Compound & Space group & Case & Functional & Remark & Result \\
\hline
Ru & P63/mmc & Cl-O pair (Cl off-centre on a vacant Ru site and interstitial O), 96-site supercell, 3.02 Å apart, sharing no host neighbours, Cl beside 3 Ru, O beside 4 Ru & r2SCAN & - & change in the relaxation volume on pairing 0.1 Å³; largest displacement of a host atom 0.38 Å; Bader charge of Cl -0.49 e; shortest Cl-Ru distance 2.30 Å; displacement of Cl off the lattice site 0.59 Å; Bader charge of O -0.97 e \\
hydroxyl-covered (0001) face of alpha-Al2O3 bearing 15.3 bridged OH groups per square nanometre & - & surface O atom (bonded to H and 2 Al, and to Zr of the adsorbate; donating 2 H bonds to O; level with the adsorbate-free surface's top heavy atom; one of 3 alike) beside intact adsorbed Zr(OMe)4, coverage 0.73 per nm² & PBEsol ΔSCF on r²SCAN+rVV10 geometries & its lab check passed, but had no case like this & core-level O 1s binding energy (from the vacuum level of the adsorbate-free surface, calibrated to one measured line) 535.74 eV; core-level O 1s binding-energy shift (relative to the substrate's own line) 1.40 eV \\
Mg atom occupying an Ta site in amorphous TaB2 & - & mean over sites & PBEsol on r²SCAN geometries & not checked against measurements; a learned potential made the glass; sites were chosen for an easy hop of the host's atom & binding energy to a neighbouring Ta vacancy (positive if they attract) 0.07 eV; barrier to hop into a neighbouring Ta vacancy 0.79 eV; activation energy of the vacancy hop relative to Ta's own (barrier difference less binding) -1.58 eV \\
Si dangling bond with back-bonds to two Si and one Ge near the interface between the HfO2/SiO2 bilayer and Si0.75Ge0.25(001) pseudomorphic to Si & - & 0.4 Å into the Si0.75Ge0.25 from interface 1, the upper (001) face of Si0.75Ge0.25 against SiO2, total charge 0, reaction: Si• + HF → Si-F + H & r²SCAN+rVV10 & one path at one site in one model; not checked against measurements & reaction energy from separated reactants to separated products 0.15 eV \\
AlN & - & pair made of a titanium-for-aluminum substitution and a zinc-for-aluminum substitution, charge 0, atom: Zn with 4 N at 2.00 to 2.07 Å, part of the defect & HSE06 ΔSCF on r²SCAN geometries & such values missed their lab check, which had only other elements & core-level Zn 2p binding-energy shift (relative to Zn on Al's site at charge -1) 0.64 eV \\
aqueous-phase scission of the gallium–antimony bond in Ga(OH)2(H2O)-SbH2 (a molecular model for GaSb) by H3PO4 & - & 3 further explicit waters, etchant at 1 mol/L, a path on which the metal first binds the new group & ωB97M-V/SMD//B3LYP-D4 & this method missed its lab check; the vibrations don't confirm a saddle; includes the metal's uptake of water; the metal may hold too few waters & electronic energy of the third transition state relative to the separated reactants (Ga-Sb breaks) -52.2 kJ/mol \\
(101) surface of α-cristobalite SiO2 with a single-silanol density of 4.9 nm⁻² & - & C atom (in C3H11AlNO3; bonded to 3 H and N; one of 3 alike) of the adsorbed product of the step O-AlH2(NMe3)* + O3 → O-AlH(NMe3)(OOOH)* (earlier: AlH3(NMe3) binds at O-H and loses H as H2), coverage 0.61 per nm² & HSE06 ΔSCF on r²SCAN+rVV10 geometries & its lab check passed, but had no case like this; the product may have lower forms & core-level C 1s binding energy (from the vacuum level of the adsorbate-free surface, calibrated to one measured line) 292.30 eV \\
monoclinic ZrO2 & P21/c & F on O's site next to Sc on Zr's site, charge 0, on the O site with 3 Zr at 2.05 to 2.16 Å, atom: Sc with 6 O at 2.06 to 2.32 Å and 1 F at 2.18 Å, part of the defect & r2SCAN & - & Bader charge of Sc (ground state) 2.13 e \\